Computed values

[GGA-PBEsol] diyttrium carbide electride (R-3m): formation energy from the elements = -0.34 eV/atom
[rev-vdW-DF2] Au2CuSn4 (C2/m) (remark: doubtful: it includes the strain energy of another functional's geometry): formation energy from the elements = -0.04 eV/atom
[BEEF-vdW] YFe4P12 (Im-3): formation energy from the elements = -0.54 eV/atom
[HSE] Nb2W4Mo3 (P-3m1) (remark: doubtful: it includes the strain energy of another functional's geometry): formation energy from the elements = -0.05 eV/atom
[HSE] Pb4CdTeS4 (Immm): formation energy from the elements = -0.49 eV/atom
[mBEEF] HfCo2B2 (I4/mmm) (remark: doubtful: it includes the strain energy of another functional's geometry): formation energy from the elements = -0.64 eV/atom
[SevenNet-0 (machine-learned potential)] CoNi4Al3 (Cmmm): formation energy from the elements = -0.52 eV/atom
[r²SCAN] Rh3Co2Al5 (P2/m): formation energy from the elements = -0.91 eV/atom
[HSE] Ta4NbAu (Amm2): formation energy from the elements = -0.05 eV/atom
[PET-OMat-S (machine-learned potential)] Hf2CoSn (P21/m): formation energy from the elements = -0.38 eV/atom
[PBEsol+D3(BJ)] Cd2HgC3N6 (C2/m) (remark: doubtful: it includes the strain energy of another functional's geometry): formation energy from the elements = 0.20 eV/atom
[PET-MAD-S 1.6 (machine-learned potential)] Ca3Zn2Cd2 (Immm): formation energy from the elements = -0.30 eV/atom
[r2SCAN+rVV10] TaMnCo2 (Fm-3m): formation energy from the elements = -0.32 eV/atom
[GGA-PBEsol] Mg2MnGaN4 (Pmn21): formation energy from the elements = -0.55 eV/atom
[DFT-LDA] LaTiSnO6 (I-4): formation energy from the elements = -2.61 eV/atom
[BEEF-vdW] ordered ReSe0.5Te1.5 (P-1), free-standing 2D crystal, 1 monolayer (remark: doubtful: it includes the strain energy of another functional's geometry): formation energy from the elements = -0.06 eV/atom